Computed values

When the initial uptake of HfCl4 after the inhibitor (dimethylamino)trimethylsilane (100 Pa; a layer with a one-molecule gap in each cell wherever it stays, which leaves NiSi(010) with none) on bare NiSi(010), in the setting Pnma, whose b is the shortest axis versus amorphous SiO2 with 4.1 OH per nm² (precursor at 10 Pa) is calculated with transition-state theory on optB88-vdW//r²SCAN+rVV10 (no better than guessing on published processes) (remark: r2SCAN+rVV10 missed its lab check on sticking probabilities; first steps on ideal surfaces, not a film's selectivity; one patch of a glass that a learned potential made; the limits are for a further step that takes 1 s or no time; the slab has a lower form; this approach missed its lab check on selectivity; uptake on NiSi(010) may be too high; uptake on SiO2 may be too high), the lower limit of log10 of the uptake rate on NiSi(010) over that on SiO2 (150 °C) is -2.8, the lower limit of log10 of the uptake rate on NiSi(010) over that on SiO2 (250 °C) is -4.9, the upper limit of log10 of the uptake rate on NiSi(010) over that on SiO2 (150 °C) is 0.4 and the upper limit of log10 of the uptake rate on NiSi(010) over that on SiO2 (250 °C) is 1.0.